crystal  space group  system  functional  remark  result
La2Pt8NiPd  P-6m2  -  WC  -  DOS near E_F (about ±0.4 eV) 0.733 states/eV per atom
InGa3Al4Sb4As4  P1  -  DFT (r2SCAN)  -  calculated E_gap 0.47 eV
VCr2AlB4  Pmmm  -  BLYP  -  DOS near E_F (about ±0.4 eV) 0.411 states/eV per atom
Ca2Au6Sb(10-10)  P-3m1  5.5 Å film  hybrid DFT (HSE06)  doubtful  DOS near E_F (about ±0.2 eV) 0.358 states/eV per atom